Simulation summary

According to optB88-vdW//rev-vdW-DF2, the reaction OH* → H* + O* on Mo(111) (remark: the same calculation in rev-vdW-DF2 missed its lab check) has an energy barrier for the surface reaction from the adsorbed initial state of 0.94 eV.
According to optB88-vdW//rev-vdW-DF2, the surface reaction CH2CCHC_ads → CHCCHC_ads + H_ads on single-crystal Ru(0001) (remark: the same calculation in rev-vdW-DF2 missed its lab check) has an energy barrier for the surface reaction from the adsorbed initial state of 0.54 eV.